r2SCAN+rVV10 gives fluorinated monoclinic HfO<sub>2</sub>(-111) (restructured, F-bearing) after a surface uptake of 1.5 HF nm⁻² (1.31 nm² slab cell) (remark: a rebuilt layer, which a real surface needn't reach; from a provisional projection) an avg. ICOHP of intact Hf–F/Hf–O back bonds, before modification, surface Hf binding 1 added F of -4.18 eV and an ICOHP averaged over the intact back bonds from surface Hf carrying 1 added F to its F and O neighbors, after modification of -4.03 eV.